Bi2 Ga4 O9 (No. 55) | PBE | C33: 190 GPa | C44: 58.3 GPa | C66: 66.3 GPa
anosovite-type Ta3N5, r2SCAN-optimized structure | LC-ωPBE | computed smallest direct band-gap energy Eg,dir: 7.31 eV